r²SCAN predicts that triclinic BiZrO4 (bismuth zirconium oxide) (No. 2) has an electronic dielectric permittivity ε_el (r2SCAN meta-GGA) of 5.71. r²SCAN predicts that CaPbTeO6 (P312) has an electronic dielectric permittivity ε_el (r2SCAN meta-GGA) of 3.78. r²SCAN gives trigonal BaBi2O6 (barium bismuth oxide) (No. 162) an electronic dielectric permittivity ε_el (r2SCAN meta-GGA) of 3.97. r²SCAN gives cubic magnesium germanide an electronic dielectric permittivity ε_el (r2SCAN meta-GGA) of 13.03. In experiments on it, the electronic permittivity is 13.9. r²SCAN gives Gd2S3-type scandium oxide an electronic dielectric permittivity ε_el (r2SCAN meta-GGA) of 5.17. When Sc2O3 (Ia-3) is measured, the electronic permittivity is 4 (from n squared). r²SCAN gives Al5As3Se3 (Cm) an electronic dielectric permittivity ε_el (r2SCAN meta-GGA) of 6.73. r²SCAN predicts that triclinic Lu4Zr3O12 (lutetium zirconium oxide) (No. 2) has an electronic dielectric permittivity ε_el (r2SCAN meta-GGA) of 4.30. r²SCAN gives monoclinic B2S2O9 (No. 5) an electronic dielectric permittivity ε_el (r2SCAN meta-GGA) of 2.59. r²SCAN predicts that monoclinic Sc2GeO5 (No. 15) has an electronic dielectric permittivity ε_el (r2SCAN meta-GGA) of 3.77. r²SCAN gives tetragonal CuIn3P2S2 (No. 115) an electronic dielectric permittivity ε_el (r2SCAN meta-GGA) of 9.91. r²SCAN predicts that orthorhombic BaLaCuTe3 (barium lanthanum copper telluride) (No. 63) has an electronic dielectric permittivity ε_el (r2SCAN meta-GGA) of 7.62. r²SCAN gives chalcopyrite magnesium silicon arsenide (No. 122) an electronic dielectric permittivity ε_el (r2SCAN meta-GGA) of 8.66. r²SCAN predicts that KLaNb2O7 (Amm2) has an electronic dielectric permittivity ε_el (r2SCAN meta-GGA) of 4.08. r²SCAN gives BaGa2SiS6 (P1) an electronic dielectric permittivity ε_el (r2SCAN meta-GGA) of 5.09. r²SCAN gives tetragonal Hg2SnS4 (mercury tin sulfide) (No. 121) an electronic dielectric permittivity ε_el (r2SCAN meta-GGA) of 6.88. r²SCAN predicts that cubic ZnBe3Se4 (zinc beryllium selenide) (No. 215) has an electronic dielectric permittivity ε_el (r2SCAN meta-GGA) of 5.78.